First-principles data

r²SCAN+rVV10 gives trigonal KYCu2Sb2 in P-3m1, trigonal an electronic density of states N(E_F) with SO coupling of 0.19 per eV per atom.

r2SCAN predicts that orthorhombic La3RhAg in Cmcm, orthorhombic has an average La Bader charge of 1.08 e, an average Rh Bader charge of -1.85 e and an average Ag Bader charge of -1.38 e.